Simulation summary

DFT (PBEsol) predicts that CuInGa₃ in No. 11 has a D(E) averaged from about 0.2 eV below to about 0.2 eV above EF of 0.334 states/eV per atom.

r²SCAN+SOC predicts that the (11-20) surface of SrLaPt2As2 in P-3m1 (4.3 Å film) has a D(E) averaged from about 0.2 eV below to about 0.2 eV above EF of 0.307 states/eV per atom.

DFT (PBEsol) predicts that the Mg₄IrRh₃(10-10) surface in No. 166 (6.3 Å film) has a D(E) averaged from about 0.2 eV below to about 0.2 eV above EF of 0.922 states/eV per atom.

r2SCAN meta-GGA gives the Sc₂CoAl₄Ge₂(100) surface in No. 139 (4.0 Å film) a D(E) averaged from about 0.2 eV below to about 0.2 eV above EF of 0.666 states/eV per atom.

DFT (PBEsol) gives the PtPdSi(010) surface in No. 38 (3.7 Å film) a D(E) averaged from about 0.2 eV below to about 0.2 eV above EF of 0.485 states/eV per atom.

rVV10 predicts that a nanosheet of TaCoTe₂ in No. 14 (1 layer) has a D(E) averaged from about 0.2 eV below to about 0.2 eV above EF of 0.613 states/eV per atom.

DFT-LDA gives a (001)-cut slab of Sc₃GeS₂ (about 11 Å thick ({110} on the underlying cubic axes), with Al for the outermost Sc) a D(E) averaged from about 0.2 eV below to about 0.2 eV above EF of 0.426 states/eV per atom.

HSE06 hybrid DFT gives the (110) surface of MgZr3Co2 in P4/mmm (8.6 Å film) a D(E) averaged from about 0.2 eV below to about 0.2 eV above EF of 0.546 states/eV per atom, a degree of spin polarisation around EF of 18.77 % and a largest on-site spin moment of 1.629 μB.